First-principles data

formula & case & theory & remark & 0 K thermochemical threshold energy [eV] \\
\hline
gas-phase ion-pair dissociation e⁻ + ZnCl$_{2}$(PH$_{3}$) → ZnCl(PH$_{3}$)⁺ + Cl⁻ + e⁻ & - & CCSD(T)//ωB97X-D3(BJ) & not checked against measurements & 7.17 \\
gas-phase negative ion formation via e⁻ + BF$_{3}$(NH$_{3}$) → BF$_{2}$(NH$_{3}$) + F⁻ & - & CCSD(T)//ωB97X-D3(BJ) & not checked against measurements & 4.07 \\
gas-phase negative ion formation via e⁻ + NbBr$_{3}$ → NbBr$_{2}$ + Br⁻ & - & B2GP-PLYP-D3(BJ)//ωB97X-D3(BJ) & not checked against measurements & 0.49 \\
the gas-phase dissociative ionization e⁻ + Hf(SiH3)4 → Hf(SiH3)3 + SiH3⁺ + 2 e⁻ & - & r2SCAN-D4//ωB97X-D3(BJ) & not checked against measurements & 10.82 \\
the gas-phase dissociative ionization e⁻ + ZnCl(hfac) → Zn(hfac)⁺ + Cl + 2 e⁻ & hfac: hexafluoroacetylacetonato & ωB97M-V//ωB97X-D3(BJ) & not checked against measurements & 12.28 \\
gas-phase dissociative ionization e⁻ + ZnHPh → ZnH⁺ + Ph + 2 e⁻ & - & r2SCAN-D4//ωB97X-D3(BJ) & not checked against measurements & 11.37 \\
Se(NH$_{2}$)⁻ formation by electron attachment to gas-phase SeBr(NH$_{2}$) with loss of a neutral bromine atom & - & r2SCAN-D4//ωB97X-D3(BJ) & not checked against measurements & 0.90 \\
the gas-phase dissociative electron attachment e⁻ + Pd(CO)4 → Pd(CO)3⁻ + CO & - & r2SCAN-D4//ωB97X-D3(BJ) & not checked against measurements & -0.62 \\
gas-phase dissociative electron attachment e⁻ + SnH3(NHtBu) → SnH3⁻ + NHtBu & - & ωB97M-V//ωB97X-D3(BJ) & not checked against measurements & 1.02 \\
the gas-phase ion-pair formation e⁻ + disilazane → SiH3NH⁺ (rearranged) + SiH3⁻ + e⁻ & - & ωB97M-V//ωB97X-D3(BJ) & not checked against measurements & 8.98 \\
gas-phase DEA reaction RhFCl2 + e⁻ → RhCl2 + F⁻ & - & B2GP-PLYP-D3(BJ)//ωB97X-D3(BJ) & not checked against measurements & -0.44 \\
gas-phase dissociative electron attachment e⁻ + Rh(EtCp)(CO) → Rh(EtCp)⁻ + CO & - & ωB97M-V//ωB97X-D3(BJ) & not checked against measurements; a ground state's spin is unsure & 1.27 \\
gas-phase dissociative electron attachment e⁻ + nBuSH → CH3CH2CH2CH2S⁻ + H & parent molecule: 1-butanethiol & r2SCAN-D4//ωB97X-D3(BJ) & not checked against measurements & 1.70 \\
gas-phase dissociative ionization e⁻ + InMe2(dmp) → InMe2⁺ + dmp + 2 e⁻ & dmp: 3-dimethylaminopropyl & r2SCAN-D4//ωB97X-D3(BJ) & not checked against measurements & 8.84 \\
PO$_{2}$⁻ formation by electron attachment to gas-phase PO$_{2}$H with loss of a neutral hydrogen atom & - & B2GP-PLYP-D3(BJ)//ωB97X-D3(BJ) & not checked against measurements & 0.03 \\
the gas-phase dissociative electron attachment e⁻ + GaCl2(NMe2) → GaCl(NMe2)⁻ + Cl & - & ωB97M-V//ωB97X-D3(BJ) & not checked against measurements & 1.96 \\
the gas-phase dissociative ionization e⁻ + Al(CH2tBu)Cl2 → AlCl2 + CH2tBu⁺ (rearranged) + 2 e⁻ & - & r2SCAN-D4//ωB97X-D3(BJ) & not checked against measurements & 9.61 \\
gas-phase reaction e + NCO → CN + O⁺ + 2e & parent molecule: the neutral radical of the isocyanato ligand & CCSD(T)//ωB97X-D3(BJ) & not checked against measurements & 19.19 \\
gas-phase negative ion formation via e⁻ + HfCl$_{3}$I → HfCl$_{2}$I + Cl⁻ & - & r2SCAN-D4//ωB97X-D3(BJ) & not checked against measurements & 1.67 \\
gas-phase dissociative ionization e⁻ + GeF4(PMe3) → GeF4 + PMe3⁺ + 2 e⁻ & - & r2SCAN-D4//ωB97X-D3(BJ) & not checked against measurements & 8.50 \\
gas-phase reaction e + SnCl$_{2}$(NH$_{2}$) → NH$_{2}$⁺ + SnCl$_{2}$ + 2e & - & B2GP-PLYP-D3(BJ)//ωB97X-D3(BJ) & not checked against measurements & 12.26 \\
the gas-phase dissociative ionization e⁻ + SnF4(NH3) → SnF4⁺ + NH3 + 2 e⁻ & - & PBE0-D3(BJ)//ωB97X-D3(BJ) & not checked against measurements & 15.02 \\
gas-phase dissociative electron attachment e⁻ + Ga(SiMe3)Cl2 → GaCl2⁻ + SiMe3 & - & B2GP-PLYP-D3(BJ)//ωB97X-D3(BJ) & not checked against measurements & 0.15 \\
gas-phase reaction e + GeCl$_{2}$(NH$_{3}$) → GeCl(NH$_{3}$) + Cl⁺ + 2e & - & r2SCAN-D4//ωB97X-D3(BJ) & not checked against measurements & 17.20 \\